{"compound": "HfSi3O8", "space_group": "P2", "system": "+1.5% biaxial strain in the (001) plane", "method": "DFT-r2SCAN", "computed VBM–CBM gap [eV]": 5.35}